Simulation summary

| crystal | space group | case | theory | remark | result |
|---|---|---|---|---|---|
| SrLaNiO₄ | I4mm | (100)-oriented surface, 9.5-Å-thick slab | DFT-PBEsol | - | net moment 0.1 μB per atom |
| RhNiSi₂ | P4mm | Co_Ni defect, site fraction 1/8 | DFT-HSE06 | - | density of states within about 0.4 eV of the Fermi level 0.289 states/eV per atom |
| Ag2BiO3 | Pnn2 | - | MACE-MPA-0 (machine-learned potential) | - | energy of formation -0.7 eV per atom |
| SnSi11 | P31m | neutral O interstitial, 36-atom cell, Si-rich | MACE-MPA-0 (machine-learned potential) | doubtful | defect formation energy -2.9 eV |
| Be₂ZnSe₃ | Cc | Sb_Se defect (site 1 of 3), site fraction 1/18 | HLE17 | - | net spin moment of the cell 0.996 μB; largest spin moment on one atom 0.286 μB |
| Ni₈PtSi₃ | P1 | closely spaced dopants | r2SCAN+SOC | - | density of states within about 0.4 eV of the Fermi level 0.683 states/eV per atom |
| RhCoPt₂ | R3̄m | - | DFT-r2SCAN | doubtful | energy of formation 0.0 eV per atom |
| BaPdZn₂ | Cmcm | Pt_Pd defect, site fraction 1/8 | DFT-r2SCAN | - | substitution energy -0.5 eV |
| Mo₃VTe₈ | P6̄m2 | Sb_Te defect (site 3 of 4), site fraction 1/24 | PBEsol+DMFT | - | largest lasting moment of a d shell in the paramagnet 0.765 μB; largest instantaneous moment of a d shell 2.002 μB |
| SrHfO3 | Pnma | Mg substituting for Hf, 1 in 8 | WC | doubtful: it includes the strain energy of another functional's geometry | substitution energy 7.9 eV |
| InCrO3 | Pnma | (001) surface, 10.3 Å film | HISS | not the ground state | net moment 0.6 μB per atom |
| RbKBa₄Bi₂O₁₀ | C2/m | - | DFT-r2SCAN | - | mean electron mass 0.75 electron masses |